Computed values

Formula & System & Method & Remark & Indium-115 quadrupolar coupling C_Q [MHz] & Quadrupolar asymmetry parameter η$_Q$ \\
\hline
low-density non-crystalline InGaZnO$_4$ (mass density 4.75 g/cm³) & In atom (bonded to 6 O; 2.76 Å from the defect) at interstitial H (charge -1; as a hydroxyl; nearest metals Ga at 2.4 Å, In at 2.5 Å, In at 2.6 Å, In at 2.8 Å and Ga at 3.0 Å) & DFT-r2SCAN & such values missed their lab check, which had only other elements; a learned potential made the glass; it may ionize in a larger cell; metals trap two of the electrons, and in HSE06 such forms are almost never as stable as charge +1 & 224 & 0.32 \\